With DD-RSH-CAM, we obtain for an Agᵢ center in trigonal tellurium (P3₁21, No. 152) (remark: a lower state may be missing; this method missed its lab check) a most positive thermodynamically stable charge state of 1 e and a minimum stable charge q_min of 0.00 e.
Calculations on SiH(NMe2)3 adsorbed on bare GaN(10-10) (non-dissociative adsorption, θ = 1.01 nm⁻²) with r²SCAN+rVV10 (remark: at best metastable, as a reacted form is lower in r2SCAN+rVV10) yield a surface distortion energy of 0.37 eV, a ΔE_def of the adsorbate of 0.82 eV, an interaction energy between the deformed adsorbate and the deformed surface of -3.36 eV and a nonlocal vdW term of the adsorption energy of -0.76 eV.
Calculations on P diffusion in bulk hcp Ru with DFT (PBEsol) (remark: the same calculation in r2SCAN missed its lab check) yield a vacancy-mediated migration barrier of substitutional P on Ru sites, as an P–vacancy pair of 1.42 eV and a migration barrier of the P interstitial or interstitialcy of 1.12 eV.
Calculations on substitutional Al on the S site in freestanding 1T-HfS₂ monolayer with dielectric-dependent range-separated hybrid r²SCAN (remark: depends on the cell's size; such values missed their lab check) yield an acceptor ionization energy (0/-) of 2.82 eV, an Ec − ε(0/-) of 0.23 eV and an ε(0/-1) vs. vacuum of -4.67 eV.
Calculations on a C atom (in C5O5W; bonded to O and W, and to 3 Ta of the surface; one of 3 alike) of reacted W(CO)6 (split into C5O5W (on Ta) and CO (on Ta)) on clean Ta(110) surface (adsorption density 0.81 nm⁻²) with RPBE ΔSCF on r²SCAN+rVV10 geometries (remark: its lab check passed, but had no case like this; other products may be lower) yield a binding energy of the C 1s photoemission line (zero at the Fermi level, calibrated using one measured line) of 284.48 eV.
Calculations on the reaction Ni(CH2CHCH2)(Cp)* → Ni(CH2CHCH2)* + (Cp)* on Ni-terminated δ-Ni2Si(100) (axes b < a < c) precovered with 13.4 Si per nm² (lateral cell area: 1.05 nm²) with harmonic transition-state theory on RPBE//rev-vdW-DF2 (remark: DFT didn't follow the whole path; may be too fast, as any rise to the separated fragments isn't counted) yield a log10 of the reactive sticking probability at 300 °C of -2.2.
With RPBE//r²SCAN+rVV10, we obtain for the reaction Ta-N-H* + Si2Cl6 → Ta-N-Si(SiCl3)Cl2* + HCl (next cycle's ligand exchange; following N-H* + TaCl5 → N-TaCl4* + HCl and then N-TaCl4* + NH3 → N-TaCl3(NH2)* + HCl and then N-TaCl3(NH2)* + NH3 → N-TaCl2(NH2)2* + HCl and then N-TaCl2(NH2)2* + NH3 → N-TaCl(NH2)3* + HCl and then N-TaCl(NH2)3* + NH3 → N-Ta(NH2)4* + HCl; the grafted Ta is bonded to one NH of the surface; SiCl3 = trichlorosilyl) on β-Si₃N₄(0001) terminated with 6.0 NH₂ and 6.0 NH groups per nm² (lateral cell size 1.50 nm²) (remark: r2SCAN+rVV10 missed its lab check on barriers; a higher saddle may lie on the way) a forward barrier from the adsorbed state of 0.83 eV and a transition state energy ETS referenced to the non-interacting reactants of 0.75 eV.
With r²SCAN ΔSCF, we obtain for an added B atom (bonded to 1 O at 1.37 Å and 4 Mo at 2.17 to 2.58 Å; 1.2 Å outside the electrode's outer plane) at interstitial B (1.2 Å outside the electrode's outer plane) in a stack of Mo(110)–amorphous Al₂O₃–Mo(110) junction with O added at an areal density of 6.2 nm⁻² (remark: atoms' shifts narrowly missed their lab check; one small model of the interface; the stack has a lower, rebuilt form; includes a wider rearrangement of the stack; atoms move off their sites; the oxide's binding energies are probably too high) a B 1s CEBE (zero at EF, scale calibrated to one measured line) of 188.49 eV.